compound & symmetry & case & functional & remark & result \\
\hline
ScNbO$_{4}$ & Cmc2$_{1}$ & (001) plane strained biaxially by +2.4%, remaining dimensions unchanged & hybrid DFT (HSE06) & - & mean nearest-neighbour distance 1.935 Å; maximum first-shell O–neighbour separation r$_{max}$ 2.307 Å \\
Zn$_{3}$PdAg & C2/c & - & BLYP & - & density of states N(E) averaged over approximately E$_{F}$ ± 0.2 eV 0.283 states/eV per atom \\
RuSi$_{2}$ & P4/mmm & - & hybrid DFT (HSE06) & without LO-TO splitting & ω$_{max}$(Γ) 584 cm^-1 \\
TiVCN & P4mm & - & MACE-MPA-0 (machine-learned potential) & without LO-TO splitting & ω$_{max}$(Γ) 618 cm^-1 \\